Computed values

interstitial oxygen at the coincidence interface joining the (110) face of tetragonal MoSi<sub>2</sub> to the nitrogen-terminated (0001) face of TaN in the WC structure, one impurity atom per 0.71 nm², near-coincidence match of 4:9 surface cells, in-plane rotation 0.1°, misfit accommodated by straining TaN 2.8% and 2.5% | RPBE (remark: the same calculation in r2SCAN missed its lab check; an idealized interface, with no sites tried inside the TaN; the fracture surfaces are metastable) | Rice-Wang change in the work of separation per solute atom (negative if embrittling) (solute on the TaN fracture surface) -1.18 eV
HfCp2Cl2 adsorbed on amorphous SiO2 with 4.1 Si-CH3 per nm², coverage 0.69 per nm², intact | r2SCAN+rVV10 (remark: one small patch, and a learned potential made the glass) | net Bader charge on the adsorbate 0.00 e | vacuum level shift on adsorption 0.59 eV
amorphous InGaZnO4 (cooled at 3 K/ps), H atom (neighbours Ga at 1.61 Å (which has 3 O), In at 1.99 Å (5 O); nearest O at 2.52 and 2.74 Å) at an O vacancy holding one H (charge +1; as H on metal; the missing O was bonded to 2 In and 1 Ga; nearest metals Ga at 1.8 Å, In at 2.0 Å, In at 2.4 Å, Zn at 3.2 Å and Zn at 3.3 Å) | r2SCAN (remark: such values missed their lab check, which had only other elements; a learned potential made the glass) | quadrupole coupling C_Q of ²H 0.074 MHz | field-gradient asymmetry η 0.36
SnF<sub>2</sub>Br<sub>2</sub>⁻(g) → SnF<sub>2</sub>Br(g) + Br⁻(g) | ωB97M-V//ωB97X-D3(BJ) (remark: not checked against measurements) | dissociation energy at 0 K 2.35 eV
N1 Ta2 (P-3m1, No. 164), relaxed using the r2SCAN functional | r2SCAN | product ρλ of resistivity and mean free path (constant mean free path, along a) 11.5 ×10⁻¹⁶ Ω m² | product ρλ of resistivity and mean free path (constant mean free path, along c) 7.37 ×10⁻¹⁶ Ω m² | product ρλ of resistivity and mean free path (constant mean free path, from the conductivity's mean over directions) 9.68 ×10⁻¹⁶ Ω m²
gas-phase dissociative ionization e⁻ + GaMe3(PH3) → GaMe3⁺ + PH3 + 2 e⁻ | r2SCAN-D4//ωB97X-D3(BJ) (remark: not checked against measurements) | thermochemical threshold energy at 0 K 8.68 eV
As1 Ga1, Cr incorporated on the Ga sublattice | r2SCAN with HSE06 band edges (remark: this method missed its lab check) | highest stable charge 1 e | lowest stable charge -1 e
untwisted double-layer WS<sub>2</sub> with staggered AbA BcB stacking order, P<sub>⊥</sub> = 1 GPa, sites bottom → top, anions uppercase | HSE06 on r2SCAN+rVV10 geometries (remark: not checked against measurements) | calculated band gap 1.81 eV
*SiH<sub>2</sub> → *SiH + *H over Mo(110) | harmonic transition-state theory on rev-vdW-DF2 (remark: this method missed its lab check on barriers) | log10 of the forward rate constant in s⁻¹ (200 °C) 11.5 | log10 of the forward rate constant in s⁻¹ (300 °C) 11.7 | log10 of the forward rate constant in s⁻¹ (400 °C) 11.9 | log10 of the backward rate constant in s⁻¹ (300 °C, per site at unit coverages) 8.6
an O vacancy with added F near the interface of amorphous SiO2 on amorphous InGaZnO4, 1.2 Å into the amorphous InGaZnO4 from interface 2 | HSE06 (remark: one site in one model; not checked against measurements) | binding energy (positive if bound) relative to interstitial F 5.1 Å into the amorphous InGaZnO4 (Fermi level at the CBM of amorphous InGaZnO4) 1.48 eV
gas-phase reaction Pt(acnac)2 → Pt(acnac) + acnac, acnac: 4-methylamino-3-penten-2-onato | PBE0-D3(BJ) | Pt-N distance to the leaving ligand in the reactant 2.024 Å | Pt-O distance to the leaving ligand in the reactant 1.983 Å | total Wiberg-Mayer bond order to the leaving ligand 0.92 | Bader charge on the leaving ligand in the reactant -0.44 e | electronic dissociation energy to unrelaxed fragments 568 kJ/mol
Ag (Fm-3m, No. 225), Ta_Ag at the ISF on the (111) plane | r2SCAN (remark: this method missed its lab check) | change in the fault energy per 1% of sites (estimated for a dilute random solution) 4.1 mJ/m²
the gas-phase dissociative electron attachment e⁻ + HfF(NMe2)2 → HfF(NMe2) + NMe2⁻ | PBE0-D3(BJ)//ωB97X-D3(BJ) (remark: not checked against measurements) | thermochemical threshold energy at 0 K 3.47 eV
one H2O molecule on free-standing monolayer 1H-MoS2 with two S vacancies, one in each face and as close as they can be, in its physisorption well | r2SCAN+rVV10 (remark: the molecule can also react with the sheet) | shortest distance from the molecule's H to the sheet's Mo 3.61 Å | shortest distance from the molecule's O to the sheet's S 3.51 Å | longest O-H bond length in the molecule 0.966 Å | largest displacement of an atom of the sheet 0.01 Å | net spin moment 0.00 μB
the gas-phase dissociative electron attachment e⁻ + SnH2(NMe2) → SnH2 + NMe2⁻ | r2SCAN-D4//ωB97X-D3(BJ) (remark: not checked against measurements) | thermochemical threshold energy at 0 K 1.22 eV
Zn and Zr co-doped wurtzite GaN (16.7% and 16.7% of cation sites, respectively), (0001) film, biaxial strain ε = -2%, one quasi-random cation arrangement in a Ga<sub>32</sub>Zn<sub>8</sub>Zr<sub>8</sub>N<sub>48</sub> cell | r2SCAN (remark: not checked against measurements) | electromechanical coupling kt² 3.1 %
EtSH adsorbed on hydroxylated monoclinic ZrO2(-111), with 4.5 bridging OH per nm², adsorbed without dissociation, 0.75/nm² | HSE06-D3//r2SCAN+rVV10 (remark: not checked against measurements; at best metastable, as a reacted form is lower in r2SCAN+rVV10) | adsorption energy (negative if bound) -1.05 eV
Cl-Si(100) surface (2×1, 1 Cl on each dimer atom), etch step (*Si)2(*SiCl)SiCl + H2O(g) + H2O(g) → (*Si)2(*SiCl)Si(OH) + HCl(g) + H2O(g) (H2O replacing Cl, with a second H2O as the proton's relay), A<sub>cell</sub> = 1.18 nm² | transition-state theory on r2SCAN+rVV10 (remark: this method missed its lab check on barriers; the products lie above the transition state) | log10 of the rate constant of crossing the barrier in s⁻¹ (from the adsorbed state, 25 °C) 10.8 | log10 of the rate constant of crossing the barrier in s⁻¹ (from the adsorbed state, 250 °C) 11.4 | log10 of the rate constant of crossing the barrier in s⁻¹ (from the adsorbed state, 600 °C) 11.8
gas-phase dissociative electron attachment e⁻ + tBuI → CH3CICH3 + CH3⁻, parent molecule: tert-butyl iodide | B2GP-PLYP-D3(BJ)//ωB97X-D3(BJ) (remark: not checked against measurements) | thermochemical threshold energy at 0 K 3.65 eV
amorphous In-Ga-Zn oxide (In:Ga:Zn = 1:3:6), O atom (neighbours Ga at 1.86 Å (which has 4 O), Ga at 1.93 Å (3 O), Zn at 1.93 Å (4 O); 2.73 Å from the defect) at an O vacancy (charge +1; the missing O was bonded to 2 Ga and 1 Zn; nearest metals Ga at 1.7 Å, Zn at 2.6 Å, Zn at 3.1 Å, Ga at 3.2 Å and Zn at 3.5 Å) | HSE06 on r2SCAN geometries (remark: not checked against measurements; a learned potential made the glass; this form is never the stable one in HSE06) | isotropic ¹⁷O hyperfine coupling -85.0 MHz | principal ¹⁷O hyperfine value (smallest in size) -77.0 MHz | principal ¹⁷O hyperfine value (middle in size) -77.0 MHz | principal ¹⁷O hyperfine value (largest in size) -101 MHz
Al7BN8 (Cm), Ti on Al's site, an ordered alloy, on the 4b site with 4 N neighbours at a mean 1.90 Å | HSE06 (remark: the carriers may be the host's own; a charge may not be stable; this method missed its lab check) | lowest stable charge -2 e
As1 In1, B incorporated on the As sublattice, -2 charge state, excluding phonon scattering by free carriers | PBEsol (partly with r2SCAN force constants) + T-matrix and Boltzmann transport (remark: the same calculation in r2SCAN missed its lab check on dopants that give free carriers; the defect's scattering is probably a little low; the host's gap nearly or wholly closes in this functional) | lattice thermal conductivity at 300 K (1e17 defects/cm³) 20.8 W/(m K) | lattice thermal conductivity at 300 K (1e18 defects/cm³) 20.7 W/(m K) | lattice thermal conductivity at 300 K (1e19 defects/cm³) 19.8 W/(m K) | lattice thermal conductivity at 300 K (1e20 defects/cm³) 15.4 W/(m K) | lattice thermal conductivity at 300 K (1e21 defects/cm³) 7.99 W/(m K)
asymmetric Σ27 35.4° (1 -4 1)/(-11 -4 5) GB in CsCl-type RuAl with Al on Ru sites, 7.06 antisites per square nanometer, most stable of the structures examined | PBEsol + Landauer transport (remark: the same calculation in r2SCAN missed its lab check on pure metals' clean boundaries; includes any change in the boundary's own structure; a lower structure may exist; may depend on the cell's size) | specific resistance added to the clean boundary's 1.14 fΩ m²
one C atom replacing one Si atom 0.4 Å under the Si-terminated (10-12) face of TaSi<sub>2</sub>, C moves off-site on relaxation | r2SCAN+rVV10 on rescaled rev-vdW-DF2 geometries (remark: the same calculation in rev-vdW-DF2 missed its lab check on pure metals) | substitution energy (C taken from gaseous CH4 minus 2 H2, Si returned to solid Si) 3.38 eV | segregation energy (from the like site 4.2 Å deep, negative if this site is favored) -1.13 eV